DFT results

* CdAl2 (space group P-3m1, no. 164): r²SCAN, harmonic lowest optical phonon at Γ (negative if imaginary) by r2SCAN 65 cm⁻¹, highest phonon at Γ without the LO shift by r2SCAN 285 cm⁻¹, lowest phonon among the waves that double the cell (negative if imaginary) by r2SCAN 34 cm⁻¹, most imaginary phonon (negative, or 0 if there is none) by r2SCAN 0 cm⁻¹, top of the phonon spectrum by r2SCAN 288 cm⁻¹, mean phonon frequency by r2SCAN 159 cm⁻¹
* (001) double perovskite Sr2CaWO6 surface (space group P21/c, no. 14): r²SCAN surface energy 1.1 J/m2
* CaIn2Se4 (space group R-3m, no. 166): evGW0 from r²SCAN least direct gap by evGW0 1.47 eV
* Pb7HgTi12O32 (space group Cm, no. 8): HSE06+D3 magnetic moment 0.0 μB/atom
* Bi3NbO7 (space group C2221, no. 20): DD-RSH-CAM with spin-orbit coupling calculated band gap 3.3 eV
* (10-17) NaScSe2 surface (space group R-3m, no. 166): r²SCAN+rVV10 surface energy 0.6 J/m2
* Sn(PO4)F (space group C2/c): r²SCAN density 4.21 g/cm³, energy above competing phases -6 meV/atom, cohesive energy 4.99 eV/atom
* indium vanadate (InVO4) (space group I41/amd, no. 141): HSE06 calculated least direct gap 4.16 eV